{"formula": "interstitial H in amorphous SnO2", "case": "mean over O sites bonded to 4 Sn", "xc": "r2SCAN", "remark": "a learned potential made the glass; not checked against measurements", "energy relative to the average O site (charge +1) [eV]": 0.35}